N vacancy plus F close to the interface between Si3N4 and a polar face of GaN, 3.9 Å deep in GaN, interface 1, Ga-face (0001) GaN/Si3N4
functional: HISS
remark: one site in one model; not checked against measurements
binding energy (positive if bound) relative to a free F atom (charge +2 before and after): 6.48 eV
binding energy (positive if bound) relative to a free F atom (charge +1 before and after): 4.18 eV
binding energy (positive if bound) relative to a free F atom (charge 0 before and after): 4.66 eV
binding energy (positive if bound) relative to a free F atom (Fermi level at the VBM of GaN): 5.57 eV
binding energy (positive if bound) relative to a free F atom (Fermi level at mid-gap of GaN): 5.29 eV
binding energy (positive if bound) relative to a free F atom (Fermi level at the CBM of GaN): 4.24 eV

near-interface V_O–F complex for SiO2 on strain-relaxed Si0.25Ge0.75(001), within non-crystalline SiO2, 0.0 Å from interface no. 1
functional: HISS
remark: one site in one model; its depth differs with its charge; not checked against measurements
binding energy (positive if bound) relative to a free F atom (charge 0 before and after): 3.83 eV
binding energy (positive if bound) relative to a free F atom (charge -1 before and after): 6.83 eV
binding energy (positive if bound) relative to a free F atom (Fermi level at the CBM of Si0.25Ge0.75): 4.25 eV

V_O with added F near the a-HfO2/a-Al2O3 interface, within non-crystalline Al2O3, 0.1 Å from interface no. 1
functional: HSE06 hybrid DFT
remark: one site in one model; the defect moves or rebonds away from this site; a lower structure may be missing; includes a wider rearrangement of the stack; not checked against measurements
binding energy (positive if bound) relative to a free F atom (Fermi level at the VBM of amorphous HfO2): 1.24 eV
binding energy (positive if bound) relative to a free F atom (Fermi level at mid-gap of amorphous HfO2): 4.02 eV

carbon substituting for oxygen together with added fluorine near the amorphous HfO2/amorphous InGaZnO4 interface, within non-crystalline InGaZnO4, 6.1 Å from interface no. 1
functional: HSE06 hybrid DFT
remark: one site in one model; includes a wider rearrangement of the stack; an unsure charge correction; not checked against measurements
binding energy (positive if bound) relative to a free F atom (charge +4 before and after): 1.25 eV
binding energy (positive if bound) relative to a free F atom (Fermi level at the VBM of amorphous InGaZnO4): 1.68 eV
binding energy (positive if bound) relative to a free F atom (Fermi level at mid-gap of amorphous InGaZnO4): 3.00 eV
binding energy (positive if bound) relative to a free F atom (Fermi level at the CBM of amorphous InGaZnO4): 4.31 eV

V_O–F complex near the interface of Al2O3 with As-terminated In0.5Ga0.5As(001), 1.8 Å into amorphous Al2O3 from interface 1, the upper As-terminated In0.5Ga0.5As(001) face against Al2O3
functional: r2SCAN meta-GGA
remark: one site in one model; the carrier is trapped on other atoms nearby; not checked against measurements
binding energy (positive if bound) relative to a free F atom (charge +1 before and after): 6.69 eV

oxygen-vacancy–fluorine complex near the interface of Al2O3-capped GaN(0001), GaN(0001)/a-Al2O3, Ga face, interface 1, distance 2.7 Å into a-Al2O3
functional: r2SCAN meta-GGA
remark: one site in one model; includes a wider rearrangement of the stack; a lower structure may be missing; not checked against measurements
binding energy (positive if bound) relative to a free F atom (Fermi level at the VBM of GaN): 3.20 eV
binding energy (positive if bound) relative to a free F atom (Fermi level at mid-gap of GaN): 4.38 eV
binding energy (positive if bound) relative to a free F atom (Fermi level at the CBM of GaN): 5.56 eV

F added to a Si dangling bond backed by two C and one N, near the interface between nitrided SiO2 and the (11-20) face of 4H-SiC, 0.7 Å into the 4H-SiC from interface 1
functional: HSE06 hybrid DFT
remark: one site in one model; the site was built around H, so may be tight; a lower structure may be missing; not checked against measurements
binding energy (positive if bound) relative to a free F atom (charge 0 before and after): 6.57 eV
binding energy (positive if bound) relative to a free F atom (Fermi level at the VBM of 4H-SiC): 5.18 eV
binding energy (positive if bound) relative to a free F atom (Fermi level at mid-gap of 4H-SiC): 6.57 eV
binding energy (positive if bound) relative to a free F atom (Fermi level at the CBM of 4H-SiC): 6.20 eV